First-principles data

Q: What does optB88-vdW//rev-vdW-DF2 give for the surface reaction Si2H6(ads) → 2 SiH3(ads) on Si-terminated tetragonal WSi2(112) with 12.9 O per nm² coadsorbed (periodic surface cell of 1.24 square nanometres) (remark: the same calculation in rev-vdW-DF2 missed its lab check on clean surfaces' barriers; the surface itself rearranges; may include a further rebuilding of the surface; only an estimate, as no saddle converged)?
A: The activation barrier relative to the adsorbed reactant is 3.07 eV, the reverse Ea relative to isolated adsorbed products is 3.14 eV and the energy of the activated complex relative to the reactant in the gas phase is 2.33 eV.

Q: What does r2SCAN+rVV10//rev-vdW-DF2 give for the reaction CH3C* → CH3* + C* on Rh(100) (remark: the same calculation in rev-vdW-DF2 missed its lab check)?
A: The activation barrier relative to the adsorbed reactant is 1.15 eV.

Q: What does rev-vdW-DF2 give for the reaction HCOOH* → CHOH* + O* on Ir(111) precovered with 1.9 (MeCp) per nm² (1.61 nm² cell) (remark: this method missed its lab check on clean surfaces' barriers)?
A: The activation barrier relative to the adsorbed reactant is 0.73 eV and the reverse Ea relative to isolated adsorbed products is 0.58 eV.

Q: What does optB88-vdW//rev-vdW-DF2 give for the reaction Co(acac)2* → Co(acac)* + acac* on Co/Si-terminated CoSi(100) precovered with 1.9 acac per nm² (1.56 nm² cell, acac: acetylacetonate) (remark: the same calculation in rev-vdW-DF2 missed its lab check on clean surfaces' barriers; a lower path may have been missed; only an estimate, as no saddle converged)?
A: The activation barrier relative to the adsorbed reactant is 2.45 eV and the energy of the activated complex relative to the reactant in the gas phase is 1.14 eV.

Q: What does RPBE//rev-vdW-DF2 give for O atom transfer from adsorbed MoOI to the Si-terminated Mo5Si3(110) surface, leaving MoI*?
A: The activation barrier relative to the adsorbed reactant is 0.42 eV.

Q: What does rev-vdW-DF2 give for the reaction (Cp)* → CHCHCHCHCH* on Al-terminated Ni2Al3(10-11) (remark: this method missed its lab check)?
A: The activation barrier relative to the adsorbed reactant is 1.62 eV.

Q: What does r2SCAN+rVV10//rev-vdW-DF2 give for the dissociation of adsorbed SiH2OCH(CH3)2 into adsorbed SiHOCH(CH3)2 and H on the Si/Ti-terminated Ti5Si3(0001) surface (remark: the same calculation in rev-vdW-DF2 missed its lab check; run without spin, with rev-vdW-DF2's change with spin added; the program warned about an electronic state; the barrier may be too low, as DFT didn't follow the whole path)?
A: The activation barrier relative to the adsorbed reactant is 0.72 eV.

Q: What does r2SCAN+rVV10//rev-vdW-DF2 give for *N2H4 → *NH2NH + *H on NH*-precovered Ru(10-15), 8.9 NH* nm⁻² (surface cell area 1.35 nm²) (remark: the same calculation in rev-vdW-DF2 missed its lab check on clean surfaces' barriers)?
A: The activation barrier relative to the adsorbed reactant is 0.76 eV, the reverse Ea relative to isolated adsorbed products is 0.91 eV and the transition-state energy relative to that on the clean surface, both referenced to the gas phase is 0.96 eV.

Task: estimate the optB88-vdW//rev-vdW-DF2 result for the reaction Si2Cl6* → 2 SiCl3* on Si-terminated C54-TiSi2(111) precovered with 8.8 Si per nm² (periodic surface cell of 1.36 square nanometres) (remark: the same calculation in rev-vdW-DF2 missed its lab check on clean surfaces' barriers; DFT didn't follow the whole path).
Answer: activation barrier relative to the adsorbed reactant 1.05 eV, reverse Ea relative to isolated adsorbed products 2.05 eV and energy of the activated complex relative to the reactant in the gas phase 0.34 eV

Task: estimate the rev-vdW-DF2 result for the reaction Ta(NH2)I5* → TaI5* + NH2* on N-terminated ε-TaN(10-11) (remark: this method missed its lab check; the path may rise further; only an estimate, as no saddle converged; a reactant or product has no intact minimum).
Answer: activation barrier relative to the adsorbed reactant 0.24 eV

Task: estimate the r2SCAN+rVV10//rev-vdW-DF2 result for the reaction Sc(cyclo[C(CH2)CHCHCHCH])(MeCp)2* → Sc(MeCp)2* + cyclo[C(CH2)CHCHCHCH]* on Sc/Si-terminated ScSi(010) (axes c < a < b) (remark: the same calculation in rev-vdW-DF2 missed its lab check; an adsorbate's ring lies on the surface, and has nearly left its metal).
Answer: activation barrier relative to the adsorbed reactant 0.58 eV

Task: estimate the optB88-vdW//rev-vdW-DF2 result for the CH4* → CH3* + H* step on Mo3Si(110) with Si termination and 7.4 CH3 per nm² preadsorbed (periodic surface cell of 1.35 square nanometres) (remark: the same calculation in rev-vdW-DF2 missed its lab check on clean surfaces' barriers; the layer has a lower arrangement that the search missed; the barrier may be too high, as the path starts above the reactants' lowest state; the layer rearranges into a higher form than its reference, and a lower one may exist).
Answer: activation barrier relative to the adsorbed reactant 1.37 eV, energy of the activated complex relative to the reactant in the gas phase 1.20 eV and transition-state energy relative to that on the clean surface, both referenced to the gas phase 0.27 eV